Simulation summary

Crystal; Case; Functional; Smallest Wiberg bond index for carboxy O atoms bound to Cu; Highest WBI among the bonds from Cu to the ligand's carboxyl O atoms; Wiberg bond order from Cu to the ligand's alcohol OH; Wiberg bond index (WBI) of the Cu–water bond
Cu(C₆H₅O₇)(H₂O)²⁻ ion in water solution; "roughly tetrahedral, singlet, ligand bound by 1 alcohol OH and 2 carboxyl O, protonated at coordinated alcohol O; ligand, in any protonation state: citrate"; ωB97M-V/SMD//B3LYP-D4 with no outer waters; 0.09; 0.14; 0.06; 0.16